diamond-cubic Ge in Fd-3m, Ir on Ge's site, net spin 0 μB at charge +1 and 1 μB at charge 0; r2SCAN + one-dimensional multiphonon theory with HSE06 coupling (remark: from an extrapolated curve; other routes probably dominate; such values missed their lab check badly, and real capture can be far faster); electron capture cross section by direct multiphonon emission at 300 K for the defect in charge state +1: 5.8e-23 cm²
Cl at the Σ3 (112)[1-10] symmetric tilt grain boundary in fcc Cu, one solute atom per 0.63 nm²; RPBE (remark: only its sign in r2SCAN was checked against measurements); Rice-Wang strengthening energy per solute atom (positive = strengthening, negative = embrittling), solute left at its as-cleaved site: -2.64 eV
amorphous Ga-Zn oxide (Ga:Zn = 1:5), Zn atom (bonded to 4 O at 1.95 to 2.04 Å), defect-free, quenched sample 1; LAK on r2SCAN geometries (remark: such values missed their lab check; a learned potential made the glass); electric quadrupole interaction constant C_Q(⁶⁷Zn): 15.1 MHz
4H-silicon carbide, point defect Te_C, 4H phase, k-type C position, uncharged, defect conc. 1E20/cm3, directional avg.; r2SCAN + T-matrix and Boltzmann transport (remark: this method missed its lab check); 300 K lattice thermal conductivity with phonon MFPs boundary-limited to 20 nm: 23.3 W/(m K); 300 K lattice thermal conductivity with phonon MFPs boundary-limited to 100 nm: 45.8 W/(m K); 300 K lattice thermal conductivity with phonon MFPs boundary-limited to 1000 nm: 70.5 W/(m K)
PtAl2 (platinum dialuminide) in Fm-3m, #225, fluorite structure, uniaxial tension along [110], all other stress components relaxed; DFT-PBEsol (remark: past the first instability in r2SCAN); true stress at 18.8% tensile strain: 23.2 GPa
the reaction Mo((CH3)3CN)2(N(CH3)2)2(g) + 5 chd(g) → Mo(s) + 5 cyclo[CH2CH2CH2CH2CHCH](g) + 2 CH3C(CH2)CH3(g) + 4 HCN(g), chd: 1,3-cyclohexadiene; rev-vdW-DF2 (remark: this method missed its lab check, putting depositions too far uphill); electronic energy of reaction: 2.30 eV; ΔG_rxn (200 °C, each gas at 1 bar): -1.54 eV; ΔG_rxn (300 °C, each gas at 1 bar): -2.27 eV; ΔG_rxn (400 °C, each gas at 1 bar): -3.00 eV
Ta((CH3)3CNH)N adsorbed on N-terminated ε-TaN(10-11); optB88-vdW//rev-vdW-DF2 (remark: the same calculation in rev-vdW-DF2 missed its lab check); formation energy taking Ta(s), CH4(g), NH3(g) and H2(g) as the reference states: -0.09 eV
Fd-3m Ge with [Pb_Ge] = 1.4×10²¹ cm⁻³ (3.12% of lattice sites), regularly spaced neutral dopants, constrained to the pristine r2SCAN cell, no SO coupling, CBM assigned to the L point; LAK on r2SCAN geometries (remark: not checked against measurements); valence-band shift ΔE_v relative to the undoped crystal, aligned at the host cores: 0.091 eV; spectral weight retained by the valence band edge: 95 %; Pb contribution to the valence band maximum: 5.4 %; doping-induced conduction band edge shift (aligned at the host cores): -0.003 eV; retained spectral weight at the conduction band minimum (CBM): 95 %; Pb-projected weight of the conduction-band edge: 3.1 %
CaSi (calcium monosilicide) in Cmcm, #63, point defect V_Ca; RPBE + transition-state theory with r2SCAN vibrations (remark: the same calculation in r2SCAN missed its lab check on diffusion in compounds); log10(D_defect,c / cm² s⁻¹) at 300 °C: -11.7
Nb (niobium metal) in Im-3m, #229, Pb on Nb's site at the top of the slip by 1/2[1-11] on (110); RPBE on r2SCAN geometries (remark: not checked against measurements); ΔE_seg (site adjacent to the fault plane, nearest position, negative = segregation favored): 0.022 eV
gas-phase ScI2(OH) fragmentation yielding ScI2 and OH; CCSD(T)//ωB97X-D3(BJ) (remark: not checked against measurements); BDE at 0 K: 5.76 eV
the aqueous cleavage of the Si-O bond of SiF3-OAs(OH)2 (a cluster model of arsenic-doped oxide) by HF2⁻, 3 further explicit waters, etchant at 1 mol/L, associative path; ωB97M-V/SMD//B3LYP-D4 (remark: this method missed its lab check); reactant-complex free energy at 25 °C, referenced to the free reactants: 17.4 kJ mol⁻¹; Gibbs energy of activation for TS1 measured from the separated reactants (Si-O formation and H transfer, 25 °C): 18.8 kJ mol⁻¹; free energy of intermediate 1 (adduct) at 25 °C with respect to the separated reactants: 8.1 kJ mol⁻¹; Gibbs energy change from the separated reactants to transition state 2 (formation of the Si–F bond accompanied by hydrogen transfer) at 25 °C: 29.9 kJ mol⁻¹; Gibbs free energy of the second intermediate (adduct) relative to the separated reactants at 25 °C: -20.2 kJ mol⁻¹; ΔG(TS3, Si–O cleavage) vs. separated reactants at 25 °C: 0.5 kJ mol⁻¹
the reaction Ru(CH3)Cp(CO)2(g) + chd(g) → Ru(s) + C6H6(g) + CpH(g) + 2 CO(g) + CH4(g), chd: 1,3-cyclohexadiene; RPBE//rev-vdW-DF2 (remark: this method missed its lab check, putting depositions too far uphill); electronic energy of reaction: 0.44 eV; ΔG_rxn (200 °C, each gas at 1 bar): -1.73 eV; ΔG_rxn (300 °C, each gas at 1 bar): -2.14 eV; ΔG_rxn (400 °C, each gas at 1 bar): -2.54 eV
β-Si3N4(0001) surface with 6.0 NH2 groups and 6.0 NH groups per nm², etch step (*N)2GeF2 + H2O(g) → (*N)GeF2(OH) + *NH (H2O breaking the Ge-N back bond; once the site has reacted with 1 HF; Ge in place of the reacting Si atom; the site also has a dative bond to *NH2), in-plane cell area of 1.50 nm²; rev-vdW-DF2//r2SCAN+rVV10 (remark: not checked against measurements); adsorption energy ΔE_ads of the unreacted species (more negative = more strongly bound): -0.60 eV; reaction energy from separated reactants to product: -0.30 eV
free-standing HfO2 slab (parent phase: polar orthorhombic Pca21, orientation: (110), cation layers: 8), polar axis: c, adsorbates: none; one-shot HSE06 on r2SCAN+rVV10 orbitals and geometries (remark: this method missed its lab check; the k-mesh can miss a band edge); average bulk-referenced IP of the two surfaces: 6.99 eV
vacancy on an O site in an W(110)/a-SiO2/W(110) stack enriched by 1.8 O atoms per square nanometre, 3.9 angstrom from the electrode's outer atomic plane at interface no. 1, inside non-crystalline SiO2, bonding partners 2 Si, 8.8×10¹³ per square centimetre; DFT-r2SCAN (remark: one site in one model; not checked against measurements); defect formation energy for electrons exchanged with the electrode Fermi level, with respect to O2 molecules: 4.93 eV; ΔE_scav for O from this site to an interstitial position in the bulk-like part of the electrode (< 0 favourable): 5.34 eV; segregation energy of this site's O to the nearer interface (negative = segregation favored): 0.69 eV